## α-cristobalite SiO2(101) with 4.9 single silanols per nm², band of the rock of CH3 bonded to Si (the highest in wavenumber of 3 such; 3 modes per cell) at the reacting site before the step O-SiMe3* + ZrCp(NMe2)3 → O-Zr(C5H5)(NMe2)2* + SiMe3(NMe2) (earlier: SiMe3(NMe2) binds at O-H and loses NMe2 as HNMe2), 1.6 nm² cell
rev-vdW-DF2 results
remark: not checked against measurements
surface-normal component of the infrared intensity per cell: 35 km/mol